With r2SCAN, we obtain for a neutral vacant H site (site 1 of 2) in H3Li3N2 (Pm) (32-atom supercell) a net spin magnetic moment per cell of 1 μB and a largest local spin magnetic moment μ_spin of 0.554 μB.
Calculations on the (100) surface of Hg3STe2 (Imm2) (11.2 Å film) with LDA yield a CBM depth below vacuum of 4.6 eV.